Calculated properties

Within HSE06 on r2SCAN geometries, rhombohedral InGaZnO4 (R3m) with Se substituting for 11.1% of the Ga (1.4×10²¹ dopants per cm³) (crystalline, Ga and Zn in distinct layers, ordered neutral dopants, lattice constants fixed at pristine r2SCAN values, dopant site symmetry m, SOC neglected) (remark: not checked against measurements; another form is close in energy, and other methods may prefer it) is found to have a mean energy of the minority-spin Se p level in the conduction band (above the valence band edge) of 5.88 eV, a bottom of the minority-spin Se p level in the conduction band (above the valence band edge) of 5.78 eV, a top of the minority-spin Se p level in the conduction band (above the valence band edge) of 5.94 eV, a filling of the minority-spin Se p level in the conduction band of 0.0 % and a share on Se of the minority-spin Se p level in the conduction band of 36 %.